Calculated properties

Calculations on K2Mg2BiSb (P4mm) with HSE yield a calculated minimum direct band gap of 1.45 eV and a calculated band gap including spin-orbit coupling of 1.00 eV.

With HSE, we obtain for Cs4MgO3 (P-1) a calculated minimum direct band gap of 2.63 eV and a calculated band gap including spin-orbit coupling of 2.63 eV.